DFT results

Co3Pt3Cu in Cm, monoclinic; r2SCAN; N(E) within ~0.2 eV of E_F: 0.730 states/eV per atom; spin polarization near the Fermi level: -59.92 %; largest single-site spin moment (m_max): 2.087 μB
Au5Mn2Sb in I4/mmm; vdW-DF-cx; N(E) within ~0.2 eV of E_F: 0.507 states/eV per atom; largest single-site spin moment (m_max): 4.033 μB
NiCuAl2 in Imm2, orthorhombic, +1% equibiaxial strain in (001); PBEsol; N(E) within ~0.2 eV of E_F: 0.386 states/eV per atom; Fermi velocity averaged over the Fermi surface: 6.657 10⁵ m/s; strain energy E_s: 1.930 meV atom⁻¹; mean in-plane stress (negative in compression): 2.477 GPa
TiN in P-6m2, on the lattice of MoN; WC; N(E) within ~0.2 eV of E_F: 0.604 states/eV per atom; Fermi velocity averaged over the Fermi surface: 2.774 10⁵ m/s; spin polarization near the Fermi level: 36.63 %; largest single-site spin moment (m_max): 0.443 μB
Y4Zn3Ga in R-3m, rhombohedral, +3.6% strain along [1-100], no Poisson relaxation; PBEsol; N(E) within ~0.2 eV of E_F: 0.942 states/eV per atom; strain energy E_s: 10.14 meV atom⁻¹; stress along the uniaxial loading direction (positive for tension): 4.098 GPa
ZrPt2SSe5 in P3m1, trigonal, in the unit cell of VPt2SSe5; rev-vdW-DF2+SOC; N(E) within ~0.2 eV of E_F: 0.175 states/eV per atom
NbIrCoAl in P42/mmc, tetragonal; PBEsol; N(E) within ~0.2 eV of E_F: 0.648 states/eV per atom; spin polarization near the Fermi level: 0.97 %; largest single-site spin moment (m_max): 1.299 μB
Ta2Ir in I4/mmm; HSE06; N(E) within ~0.2 eV of E_F: 0.762 states/eV per atom; Fermi velocity averaged over the Fermi surface: 4.543 10⁵ m/s